Calculated properties

Mn4Ir4P (No. 129)
functional: r2SCAN meta-GGA
largest atomic magnetic moment: 3.63 Bohr magnetons
saturation magnetization: 0.00 T
absolute DOS spin polarization at EF: 0.0 %
energy change from FM to the most stable non-FM ordering: -195 meV per magnetic atom